Calculated properties

formula	symmetry	theory	remark	formation energy referenced to the Cmcm phases of CrP and CrC [meV/atom]
Cr<sub>8</sub>C<sub>5</sub>P<sub>3</sub>	C2, No. 5	DFT-PBEsol	doubtful: the cell and its end members may not have kept one structure	144.1